orthorhombic AuFr4Br3 in Cmmm, neutral Au vacancy (V_{Au}), 32 atoms/cell | HSE06 | theoretical widest gap near the Fermi level: 2.919 eV | theoretical gap between filled and empty levels: 0.416 eV | net spin moment of the cell: 1 μB | largest spin moment on one atom: 0.022 μB
orthorhombic Cr2TiHf3Si4 in Amm2 | r²SCAN | formation energy: -0.60 eV/atom
triclinic In2CdSeTe3 in P1, neutral antisite Te on the Cd sublattice (Te_{Cd}), 35-atom supercell, elemental reference states | PET-OMat-S (machine-learned potential) | formation energy: 2.03 eV
monoclinic In3Al3Pt4 in Cm | HISS | density of states within about 0.4 eV of the Fermi level: 0.160 states/eV per atom
orthorhombic In6YLa5 in Immm | PET-OMat-S (machine-learned potential) | bulk modulus: 48 GPa
Mg2WPd9 in P4/mmm, neutral Pd-on-W antisite, 48-atom cell, from the pure elements | BLYP (remark: doubtful: it includes the strain energy of another functional's geometry) | formation energy: -0.07 eV
hexagonal Ni3Rh(0001) surface in P63/mmc, film 8.2 angstroms in thickness | PBEsol | surface energy: 2.18 J/m2
orthorhombic CuPtIr4 in Amm2 | vdW-DF-cx | density of states within about 0.4 eV of the Fermi level: 1.245 states/eV per atom
orthorhombic Cu3Ba2O5(010) surface in Immm, film 5.9 angstroms in thickness | r²SCAN | theoretical band gap: 0.00 eV
orthorhombic La5Ge2Te in Fmmm, neutral Ge vacancy (V_{Ge}) (site 1 of 2), 32-atom supercell, elemental reference states | TM (remark: doubtful: it includes the strain energy of another functional's geometry) | formation energy: 2.79 eV
orthorhombic In3Ir in Cmcm, Hg substituting for In (Hg_{In}) (3-fold site), sublattice concentration 1/18 | PBEsol | density of states within about 0.4 eV of the Fermi level: 0.390 states/eV per atom
orthorhombic Sn3O4(100) surface in Pbam, film 7.3 angstroms in thickness | HSE06 | electron affinity: 4.05 eV